| Compound | Space group | Functional | Average unscreened plasma frequency [eV] |
|---|---|---|---|
| Sr₃Ag | Pnma | r2SCAN, from the Fermi surface | 2.02 |
| ScCoGa5 | P4/mmm | r2SCAN, from the Fermi surface | 4.74 |
| V3N2 | R-3c | r2SCAN, from the Fermi surface | 3.41 |
| Nb₄CrSi₃ | I4/mcm | r2SCAN, from the Fermi surface | 1.94 |
| NiIrB | P21/m | r2SCAN, from the Fermi surface | 5.60 |
| Co₂Ga₂Ge | P3̄m1 | r2SCAN+rVV10, from the Fermi surface | 4.75 |
| ε-TaN | P6̄2m | r2SCAN, from the Fermi surface | 3.24 |
| PdAsSe | P2₁3 | r2SCAN+rVV10, from the Fermi surface | 3.61 |
| Sr2Rh3Zn | R-3m | r2SCAN, from the Fermi surface | 3.08 |
| CrB-type ScSi | - | r2SCAN, from the Fermi surface | 4.05 |
| TiMo3 | Immm | r2SCAN, from the Fermi surface | 6.04 |
| CsSn₂Bi₂ | I4/mmm | r2SCAN+rVV10, from the Fermi surface | 4.58 |